1. amorphous In-Zn oxide (In:Zn = 2:1), O atom (bonded to 2 In and 2 Zn at 1.94 to 2.17 Å), defect-free, quenched sample 8: r²SCAN (remark: such values missed their lab check; a learned potential made the glass) ¹⁷O quadrupole coupling C_Q (eQV_zz/h) 2.19 MHz, ηQ 0.17
2. amorphous ternary oxide containing gallium and zinc in a mole ratio of 1 to 5, O atom (bonded to 1 Ga and 3 Zn; 2.76 Å from the defect) at an O vacancy with one H 2.8 Å away (charge -1; as H on metal; the missing O was bonded to 1 Ga and 2 Zn; the metals nearest to the vacant site are Zn at 1.5 Å, Ga at 1.6 Å, Zn at 1.9 Å, Zn at 3.2 Å and Zn at 3.5 Å): r²SCAN (remark: such values missed their lab check; a learned potential made the glass; metals trap two of the electrons, and in HSE06 such forms are almost never as stable as charge +1) ¹⁷O quadrupole coupling C_Q (eQV_zz/h) -4.69 MHz, ηQ 0.56
3. amorphous In-Ga-Zn oxide (In:Ga:Zn = 2:1:2), O atom (bonded to 1 Ga and 2 Zn; to 1 In, 1 Ga and 2 Zn without the defect; 3.36 Å from the defect) at an O vacancy holding two H (charge +2; as one H on metal and a hydroxyl; the missing O was bonded to 2 In and 1 Zn; nearest metals In at 1.8 Å, Zn at 2.5 Å, Zn at 2.7 Å, In at 2.8 Å and Zn at 3.2 Å): LAK on r²SCAN geometries (remark: such values missed their lab check; a learned potential made the glass; the structure isn't a minimum in HSE06; includes a lasting rearrangement of the glass) ¹⁷O quadrupole coupling C_Q (eQV_zz/h) 2.96 MHz
4. amorphous ternary oxide containing indium and gallium in a mole ratio of 1 to 5, O atom (bonded to 3 In and 1 Ga at 2.06 to 2.26 Å), quenched sample no. 8, free of defects: r²SCAN (remark: such values missed their lab check; a learned potential made the glass; the sign means little, as η is near 1) ¹⁷O quadrupole coupling C_Q (eQV_zz/h) -2.03 MHz, ηQ 0.98